Simulation summary

ZnB4Se3 (space group P-43m, cubic) was studied in r²SCAN, where its crystal density equals 5.02 g/cm^3, its E_compound − E_competing phases equals 965 meV per atom and its cohesive energy equals 3.63 eV/atom.

Within PBEsol, WMo2Tc3Al (space group P4/mmm, tetragonal) is found to have a crystal density of 11.29 g/cm^3, an E_compound − E_competing phases of 35 meV per atom and a D(EF) of 0.50 per eV per atom.

LiCu2GaS4 (space group I-4, tetragonal) was studied in r²SCAN (remark: the magnetic order is undecided), where its maximum on-site magnetic moment equals 0.20 μ_B, its magnetisation μ0M equals 0.07 T, its Fermi-level spin polarization magnitude equals 8 % and its E(lowest non-FM order) − E(FM) equals 3 meV per magnetic atom.

Within Boltzmann equation in PET-MAD, on a structure that the potential relaxed and DFT didn't, Be2GeN2 (space group Cmc21, orthorhombic) (temperature: 300) is found to have a κC/(κP + κC) at 300 K (phonon BTE, ML potential) of 0.00 %, a four-phonon scattering fraction for heat-carrying phonons at 300 K (BTE, MLIP) of 3.0 %, a phonon MFP at 50% of cumulative κL at 300 K from the Boltzmann transport equation with an MLIP of 84.7 nm, a κph(300 K) along a from Boltzmann transport with a machine-learned force field of 28.12 W m⁻¹ K⁻¹, a κph,b (300 K, MLIP + BTE) of 45.05 W m⁻¹ K⁻¹ and a c-axis lattice thermal conductivity at 300 K from the Boltzmann transport equation with a machine-learned potential of 81.46 W m⁻¹ K⁻¹.